1. 4H-SiC (No. 186), vanadium-for-silicon substitution, 4H polytype, quasi-cubic (k) Si site, charge +1, no free-carrier scattering, 1e20 defects/cm³, averaged over directions: r2SCAN + T-matrix and Boltzmann transport (remark: this method missed its lab check on dopants that give free carriers; the defect's scattering is probably a little low) lattice thermal conductivity at 300 K (with only the defect's force-constant change) 317 W/(m K)